DFT results

hybrid DFT (HSE06) gives In$_2$Ga$_3$P$_3$Sb$_2$ in #160 a volume of 25.9 Å³ per atom. SevenNet-0 (machine-learned potential) gives Zr$_2$Zn$_3$Ge in #25 a volume of 17.5 Å³ per atom.